Computed values

According to r²SCAN+rVV10, InCuSe₂ (space group P-4m2) has a net magnetization of 0.00 Bohr magnetons per atom.
At the HSE06, as a correction to r²SCAN level, the (110) surface plane of ordered CdTe₀.₅Se₀.₅ (space group I-42d) shows a HSE06 E_vac − E_VBM at the most stable surface of 5.95 eV and a depth of the HSE06 conduction band minimum below the vacuum level of 4.55 eV.